Computed values

| Formula | Symmetry | Functional | Tuned share of exact exchange at short range [%] | Spread of the Wannier function that it's tuned on [Å²] |
|---|---|---|---|---|
| CsPbCl3 | P-1 | an optimally tuned hybrid (PBE-based) | 42.0 | 1.56 |
| Ca2ZnN2 | I4/mmm | an optimally tuned hybrid (PBE-based) | 16.2 | 1.94 |